Simulation summary

Hg2 S2 Te3 Zn3 [R3m] by PET-MAD-S 1.6 (machine-learned potential) -> lowest q = 0 optical phonon frequency ν_opt (minus sign if imaginary) 19.65 cm-1
Co2 Ru3 Ta1 [P6̄m2] by r2SCAN meta-GGA -> volume per atom 13.6 Å^3/atom
CrB-type zirconium monosilicide by HSE06 hybrid DFT -> theoretical VBM–CBM gap 0.00 eV [expt.: ZrSi (B27, Pnma): band gap = 0 eV (metallic, no gap)]
Ba4 Cl5 P1 [Immm] by MACE-MPA-0 (machine-learned potential) (remark: without LO-TO splitting) -> highest optical phonon frequency at Γ 212 cm-1
Cu2ZnSnS4 [I-4], +2.4% biaxial strain in the (001) plane, other dimensions held by HSE06 hybrid DFT -> theoretical VBM–CBM gap 1.16 eV
Co1 Mn1 Ni1 Pt1 [Pmmm], (001) in-plane biaxial strain of -0.75% by r2SCAN meta-GGA -> lowest q = 0 optical phonon frequency ν_opt (minus sign if imaginary) 149.2 cm-1
As1 Ga2 In2 P3 [Pmm2] by r2SCAN meta-GGA -> ΔHf -0.41 eV atom⁻¹
Al3 Ga2 In1 P6 [Pmm2], at the lattice parameters of InGa₂Al₃As₆ by r2SCAN meta-GGA -> theoretical minimum direct band gap 1.588 eV
Cu3 Hg1 Ti4 [I4/mmm] by HSE06 hybrid DFT -> theoretical VBM–CBM gap 0.00 eV
Mo4CoP [I422] by PET-OMat-S (machine-learned potential) -> bulk modulus 247 GPa
Au1 Cl2 I1 K1 Rb3 [Pm] by r2SCAN+D3(BJ)-ATM -> volume per atom 38.8 Å^3/atom
Au2 Pt1 Zn3 [P4/mmm], at the lattice parameters of NiAu₂Zn₃ by HSE06 hybrid DFT -> D(E) averaged from about 0.2 eV below to about 0.2 eV above EF 0.230 states/eV per atom
Ag2 Cu1 Mg4 [R3̄m] by HSE06 hybrid DFT (remark: doubtful: it includes the strain energy of another functional's geometry) -> ΔHf -0.10 eV atom⁻¹
F1 Li2 Rb1 Te1 [P4/mmm] by SevenNet-0 (machine-learned potential) -> volume per atom 23.8 Å^3/atom
As4 Hf3 Sc1 Ti4 [I4mm], at the lattice parameters of Hf₃ScTi₄P₄ by r2SCAN meta-GGA -> lowest q = 0 optical phonon frequency ν_opt (minus sign if imaginary) 109.3 cm-1
Cu1 Sn1 Zr1 [P6̄m2] by DFT (PBEsol) -> elastic constant C33 167.0 GPa, elastic constant C44 76.69 GPa, highest zone-center phonon frequency of the computed cell 223.5 cm-1, orientationally averaged unscreened plasma frequency 1.746 eV, Drude plasma frequency for light polarized in the basal plane 1.609 eV, intraband plasma frequency ωp (E ∥ c) 1.993 eV
Ga1 Pb1 V4 [P4/mmm] by SCAN -> D(E) averaged from about 0.2 eV below to about 0.2 eV above EF 0.568 states/eV per atom
Al1 Ge1 Zr1 [P6̄2m] by DFT (PBEsol) -> D(E) averaged from about 0.2 eV below to about 0.2 eV above EF 0.656 states/eV per atom
Cu2 Hg1 Pb1 S2 Te2 [Fmm2] by HSE06 hybrid DFT -> D(E) averaged from about 0.2 eV below to about 0.2 eV above EF 0.076 states/eV per atom
Zr2VTiSi4 [Pm] by r2SCAN meta-GGA -> volume per atom 15.9 Å^3/atom
Ag2 B1 Ga1 Se4 [I4̄] by DFT (PBEsol) -> highest zone-center phonon frequency of the computed cell 541.9 cm-1
zinc silicon nitride [R3m], -1.5% biaxial strain in (101̄0), no Poisson relaxation by r2SCAN+D3(BJ) -> average nearest-neighbour interatomic distance 1.755 Å, minimum first-shell distance around Si 1.631 Å, longest Si–neighbour distance in the first coordination sphere 1.631 Å
Al1 B1 P2 [P3m1], ε_[112̄0] = -2%, uniaxial by PBEsol+D3(BJ) -> volume per atom 15.2 Å^3/atom
Fr1 Rb1 S3 Se1 [Cm] by SG4 (remark: doubtful: the cell and its end members may not have kept one structure) -> ΔE_mix vs. C2/m FrRbSe₄ and C2/m FrRbS₄ 13.03 meV/atom
Au1 Nb2 Pt1 [P4/mmm], at the lattice parameters of Nb₂PtNi by HSE06 hybrid DFT -> theoretical VBM–CBM gap 0.00 eV
Ag1 In3 Sb2 Te2 [P4̄m2] by SevenNet-0 (machine-learned potential) (remark: without LO-TO splitting) -> highest optical phonon frequency at Γ 162 cm-1
Ca4AsSbO [I4mm], +1.6% biaxial strain in the (100) plane by r2SCAN+D3(BJ) -> theoretical minimum direct band gap 1.586 eV
Ag1 Ba1 Mg2 Zn1 [I4mm] by DFT (PBEsol) -> ΔHf -0.18 eV atom⁻¹
Cu2 Ga1 Ge1 La1 [I4mm] by DFT (PBEsol) -> volume per atom 17.7 Å^3/atom
GeS2 [P3121], +1.5% biaxial strain in the (0001) plane, other dimensions held by PBEsol+SOC -> theoretical minimum direct band gap 1.915 eV
Cd3 S1 Te2 [Cmc2₁], at the lattice parameters of Hg₃STe₂ by HSE06 hybrid DFT -> theoretical VBM–CBM gap 1.65 eV
K1 Mg1 Sb1 [P6₃/mmc] by HSE06 hybrid DFT -> theoretical VBM–CBM gap 1.58 eV